Calculated properties

We ran DFT (r2SCAN) on zinc on the hafnium site near the interface of a-HfO2 on a-InGaZnO4 (z = 5.5 Å into a-HfO2 (z = 0 at interface 2), bonding neighbors: 7 O) (remark: one site in one model; shallow levels aren't counted) and found that its stable charge with the Fermi level at the VBM of amorphous InGaZnO4 is 0.00 e and its stable charge with the Fermi level at the CBM of amorphous InGaZnO4 is -2 e.
We ran HISS on an O vacancy with added F near the interface of amorphous SiO2 on amorphous InGaZnO4 (0.1 Å into the amorphous SiO2 from interface 2) (remark: one site in one model; shallow levels aren't counted) and found that its stable charge with the Fermi level at the VBM of amorphous InGaZnO4 is 1 e and its stable charge with the Fermi level at the CBM of amorphous InGaZnO4 is -1 e.
When copper on the gallium site near the interface of a-Al2O3 on a-InGaZnO4 (z = 0.5 Å into a-InGaZnO4 (z = 0 at interface 2), bonding neighbors: 5 O) is calculated with HISS (remark: one site in one model; shallow levels aren't counted), the stable charge with the Fermi level at the VBM of amorphous InGaZnO4 is 0.00 e and the stable charge with the Fermi level at the CBM of amorphous InGaZnO4 is -1 e.